Calculated properties

formula; symmetry; theory; result
LiSc2MgHg4; R-3m; r²SCAN; "orbital-resolved DOS at E_F for Sc 3d (eV⁻¹ per Sc atom) 0.78; orbital-resolved DOS at E_F for Hg 5d (eV⁻¹ per Hg atom) 0.017"
Tb2Ni5C3; No. 127; r²SCAN; "mean atoms-in-molecules (AIM) charge on Tb 1.69 e; mean atoms-in-molecules (AIM) charge on Ni -0.10 e; mean atoms-in-molecules (AIM) charge on C -0.95 e"
LaRh2P; Cmmm; r²SCAN; computed VBM–CBM gap 0.00 eV
CaMg2SbN; No. 123; r2SCAN shifted to the HSE06 gap; "RI at 589 nm (polarization ⊥ c) 3.27; refractive index for 589 nm light polarised parallel to the c-axis 3.59"
Li4FeCr3O8; No. 12; r2SCAN+U; net spin moment 0.00 μ_B/atom
LaInSn2Br8; No. 10; r2SCAN+rVV10; atomic volume 36.4 Å³ per atom
Y2SnF8; C2/m; r²SCAN; effective mass of electrons 1.50 mₑ
monoclinic BaIrO3; No. 12; r²SCAN; "free-carrier plasma energy without interband screening 0.47 eV; smallest eigenvalue of the unscreened plasma frequency tensor 0.33 eV; solar absorptance α_s (opaque) 74 %; luminous transmittance T_lum for a 10 nm thin film 86 %; hyperbolic window width 0.39 eV; average interband contribution to Im(ε) in the 800–2500 nm range 11"